## Hf2ZrSiC4 (P3m1), P3m1 order with 10% unlike pairs
hybrid DFT (HSE06) results
relative energy taking the P3m1 atomic ordering with 20% unlike-species pairs as zero: 0.205 meV/atom

## ordered In<sub>0.25</sub>Ga<sub>0.375</sub>Al<sub>0.375</sub>As (P3m1), P3m1 site ordering, fraction of unlike pairs = 0%
DFT (r2SCAN) results
relative energy taking the P3m1 atomic ordering with 20% unlike-species pairs as zero: -1.413 meV/atom